DFT results

1. amorphous SiO2 with 4.1 OH per nm², Al atom (in AlCl2; bonded to 2 Cl, and to 2 O of the surface) of the adsorbed product of the step O-H* + AlCl3 → O-AlCl2* + HCl, coverage 0.69 per nm²: r²SCAN ΔSCF on r²SCAN+rVV10 geometries (remark: its lab check passed, but had no case like this; one small patch, and a learned potential made the glass; the surface is metastable, as it has a lower form; its calibration, in a metal, may not carry over; the product may have lower forms) Al 2p3/2 XPS binding energy referred to the vacuum level of the surface before adsorption and calibrated to a single measured peak 80.83 eV